Computed values

We ran r²SCAN on Cd2Zn3O5 (cadmium zinc oxide) in Pmn21, orthorhombic and found that its crystal density is 6.74 g/cm³, its E_compound − E_competing phases is 23 meV per atom and its cohesive energy E_c is 3.54 eV atom⁻¹.
We ran r²SCAN on Nb7B2 (niobium boride) in P4/mbm, tetragonal and found that its crystal density is 8.20 g/cm³, its E_compound − E_competing phases is 79 meV per atom, its cohesive energy E_c is 6.70 eV atom⁻¹ and its density of states at the Fermi level is 0.71 per eV per atom.
We ran r²SCAN+U on CaCu5O6 (calcium copper oxide) in P42/mmc, tetragonal and found that its crystal density is 5.74 g/cm³ and its E_compound − E_competing phases is 30 meV per atom.
When CaCuSnS2 (calcium copper tin sulfide) in Pm, monoclinic is calculated with r²SCAN, the crystal density is 4.44 g/cm³, the E_compound − E_competing phases is 36 meV per atom, the cohesive energy E_c is 4.17 eV atom⁻¹ and the density of states at the Fermi level is 0.08 per eV per atom.
We ran r²SCAN+rVV10 on Zn2AuSbO6 in P2/m, monoclinic and found that its crystal density is 7.65 g/cm³, its E_compound − E_competing phases is 48 meV per atom and its cohesive energy E_c is 3.97 eV atom⁻¹.
When intermetallic SrCuIn5 in I4mm, tetragonal (no spin) is calculated with r²SCAN, the crystal density is 6.69 g/cm³, the cohesive energy E_c is 2.78 eV atom⁻¹ and the density of states at the Fermi level is 0.295 per eV per atom.
We ran r²SCAN on Sc2InN3 (scandium indium nitride) in Amm2, orthorhombic and found that its crystal density is 5.34 g/cm³, its E_compound − E_competing phases is 110 meV per atom, its cohesive energy E_c is 5.51 eV atom⁻¹ and its density of states at the Fermi level is 0.06 per eV per atom.
When Ba3SrO3 (barium strontium oxide) in P-1, triclinic is calculated with r²SCAN, the crystal density is 4.33 g/cm³, the E_compound − E_competing phases is 59 meV per atom, the cohesive energy E_c is 4.72 eV atom⁻¹ and the density of states at the Fermi level is 0.30 per eV per atom.
We ran PBEsol on Zr2TiCo3NiSn3 in P3m1, trigonal and found that its crystal density is 8.29 g/cm³, its E_compound − E_competing phases is -3 meV per atom and its density of states at the Fermi level is 0.53 per eV per atom.
When Ba3Ir2O9 (barium iridium oxide) in R-3m, rhombohedral is calculated with r²SCAN, the crystal density is 7.98 g/cm³, the E_compound − E_competing phases is 10 meV per atom and the cohesive energy E_c is 5.18 eV atom⁻¹.
When Mg2GeSiO6 in I212121, orthorhombic (no spin) is calculated with r²SCAN+U+rVV10, the crystal density is 4.14 g/cm³.
We ran r²SCAN+U on Ba3Ni2O5 (barium nickel oxide) in P2221, orthorhombic and found that its crystal density is 5.74 g/cm³ and its E_compound − E_competing phases is 120 meV per atom.